At the r²SCAN+rVV10 level, phosphorus-substituted AlN in the wurtzite structure at an anion-site concentration of 2.08% (Al48PN47 periodic cell, no epitaxial constraint, relaxed lattice) shows an open-circuit LA velocity along c, v_L^D of 11.10 km s⁻¹.
At the DFT (LDA) level, wurtzite AlN with Mg on 16.7% of the cation sites and Ti on 16.7% of the cation sites ((0001) film at 0% biaxial strain, one quasi-random Al32Mg8Ti8N48 cell) (remark: not checked against measurements) shows an open-circuit LA velocity along c, v_L^D of 9.12 km s⁻¹.
According to DFT-r2SCAN, wurtzite AlN containing 25 at.% scandium relative to total cations ((0001) layer biaxially strained by -2%, one Al36Sc12N48 quasirandom cell, no configurational averaging) (remark: not checked against measurements) has an open-circuit LA velocity along c, v_L^D of 9.81 km s⁻¹.
At the r²SCAN+rVV10 level, wurtzite AlN doped with Zr (6.25% of cation sites), charge-compensated by cation vacancies (2.08% of cation sites) ((0001) layer biaxially strained by 0%, one Al44Zr3N48 quasirandom cell, no configurational averaging) (remark: not checked against measurements) shows an open-circuit LA velocity along c, v_L^D of 10.21 km s⁻¹.
According to DFT-PBEsol, wurtzite ZnO containing 25 at.% beryllium relative to total cations ((0001) layer biaxially strained by +3%, one Zn36Be12O48 quasirandom cell, no configurational averaging) (remark: not checked against measurements) has an open-circuit LA velocity along c, v_L^D of 6.53 km s⁻¹.
At the DFT-HSE06 level, wurtzite Al0.75Sc0.25N doped with Zr (6.25% of cation sites), charge-compensated by cation vacancies (2.08% of cation sites) (unstressed, disorder represented by a single Al32Sc12Zr3N48 quasirandom cell) shows an open-circuit LA velocity along c, v_L^D of 8.76 km s⁻¹.
According to DFT-PBEsol, wurtzite Al0.75Sc0.25N doped with Zr (6.25% of cation sites), charge-compensated by cation vacancies (2.08% of cation sites) ((0001) layer biaxially strained by +2%, one Al32Sc12Zr3N48 quasirandom cell, no configurational averaging) (remark: not checked against measurements) has an open-circuit LA velocity along c, v_L^D of 7.96 km s⁻¹.
According to DFT-PBEsol, wurtzite GaN with Lu on 8.33% of the cation sites ((0001) film at 0% biaxial strain, one quasi-random Ga44Lu4N48 cell) (remark: not checked against measurements) has an open-circuit LA velocity along c, v_L^D of 7.13 km s⁻¹.
At the DFT (LDA) level, zinc- and titanium-codoped wurtzite GaN, with 25% and 25% of cation sites occupied, respectively (unstressed, disorder represented by a single Ga24Zn12Ti12N48 quasirandom cell) (remark: not checked against measurements) shows an open-circuit LA velocity along c, v_L^D of 7.34 km s⁻¹.
According to DFT-PBEsol, wurtzite Al0.75Sc0.25N containing 33.3 at.% gallium relative to total cations (unstressed, disorder represented by a single Al20Ga16Sc12N48 quasirandom cell) has an open-circuit LA velocity along c, v_L^D of 8.05 km s⁻¹.
At the DFT-r2SCAN level, zinc- and tungsten-codoped wurtzite GaN, with 25% and 8.33% of cation sites occupied, respectively (unstressed, disorder represented by a single Ga32Zn12W4N48 quasirandom cell) (remark: not checked against measurements; the gap is narrow, which makes responses unsure) shows an open-circuit LA velocity along c, v_L^D of 7.01 km s⁻¹.
According to DFT-HSE06, calcium- and vanadium-codoped wurtzite AlN, with 4.17% and 2.08% of cation sites occupied, respectively (unstressed, disorder represented by a single Al45Ca2VN48 quasirandom cell) has an open-circuit LA velocity along c, v_L^D of 10.60 km s⁻¹.
According to DFT-PBEsol, wurtzite AlN with a Sc cation site fraction of 50% and every dopant column along c fully occupied (Al24Sc24N48 periodic cell, no epitaxial constraint, relaxed lattice) has an open-circuit LA velocity along c, v_L^D of 7.69 km s⁻¹.
According to DFT-PBEsol, zinc- and silicon-codoped wurtzite AlN, with 8.33% and 8.33% of cation sites occupied, respectively ((0001) layer biaxially strained by +3%, one Al40Zn4Si4N48 quasirandom cell, no configurational averaging) (remark: not checked against measurements) has an open-circuit LA velocity along c, v_L^D of 9.64 km s⁻¹.
At the DFT-PBEsol level, wurtzite Al0.67Sc0.33N with P on 8.33% of the anion sites (stress-free, one quasi-random Al32Sc16P4N44 cell) shows an open-circuit LA velocity along c, v_L^D of 8.64 km s⁻¹.
According to r²SCAN+rVV10, zinc- and silicon-codoped wurtzite Al0.75Sc0.25N, with 8.33% and 8.33% of cation sites occupied, respectively (unstressed, disorder represented by a single Al28Sc12Si4Zn4N48 quasirandom cell) has an open-circuit LA velocity along c, v_L^D of 9.05 km s⁻¹.
According to DFT-HSE06, sodium- and aluminum-codoped wurtzite ZnO, with 8.33% and 8.33% of cation sites occupied, respectively (unstressed, disorder represented by a single Zn40Na4Al4O48 quasirandom cell) (remark: not checked against measurements) has an open-circuit LA velocity along c, v_L^D of 6.25 km s⁻¹.
At the DFT-r2SCAN level, wurtzite GaN containing 16.7 at.% lutetium relative to total cations ((0001) layer biaxially strained by -3%, one Ga40Lu8N48 quasirandom cell, no configurational averaging) (remark: not checked against measurements) shows an open-circuit LA velocity along c, v_L^D of 7.06 km s⁻¹.
According to DFT-HSE06, wurtzite Al0.75Sc0.25N containing 16.7 at.% gadolinium relative to total cations (unstressed, disorder represented by a single Al28Sc12Gd8N48 quasirandom cell) has an open-circuit LA velocity along c, v_L^D of 7.39 km s⁻¹.
According to DFT-PBEsol, wurtzite AlN with P on 4.17% of the anion sites (stress-free, Al48P2N46 cell) has an open-circuit LA velocity along c, v_L^D of 10.73 km s⁻¹.
At the r²SCAN+rVV10 level, calcium- and silicon-codoped wurtzite GaN, with 12.5% and 12.5% of cation sites occupied, respectively (unstressed, disorder represented by a single Ga36Ca6Si6N48 quasirandom cell) (remark: not checked against measurements) shows an open-circuit LA velocity along c, v_L^D of 7.85 km s⁻¹.
According to DFT (LDA), zinc- and hafnium-codoped wurtzite AlN, with 25% and 25% of cation sites occupied, respectively (unstressed, disorder represented by a single Al24Zn12Hf12N48 quasirandom cell) has an open-circuit LA velocity along c, v_L^D of 6.36 km s⁻¹.
According to DFT (LDA), wurtzite AlN containing 4.17 at.% boron relative to total cations ((0001) layer biaxially strained by 0%, one Al46B2N48 quasirandom cell, no configurational averaging) (remark: not checked against measurements) has an open-circuit LA velocity along c, v_L^D of 11.07 km s⁻¹.
At the r²SCAN+rVV10 level, wurtzite GaN with Mg on 16.7% of the cation sites and Zr on 16.7% of the cation sites (stress-free, one quasi-random Ga32Mg8Zr8N48 cell) (remark: not checked against measurements) shows an open-circuit LA velocity along c, v_L^D of 7.09 km s⁻¹.